MgZn3Ge4O12 (C2) by r2SCAN (remark: doubtful: it includes the strain energy of another functional's geometry) → ΔH_mix relative to MgGeO3 (C2/c) and ZnGeO3 (C2/c) -1.625 meV atom⁻¹
Mg3ZnGe4O12 (C2) by r2SCAN (remark: doubtful: it includes the strain energy of another functional's geometry) → ΔH_mix relative to MgGeO3 (C2/c) and ZnGeO3 (C2/c) 0.790 meV atom⁻¹
MgZnGe2O6 (C2/c) by PBEsol → ΔH_mix relative to MgGeO3 (C2/c) and ZnGeO3 (C2/c) -2.246 meV atom⁻¹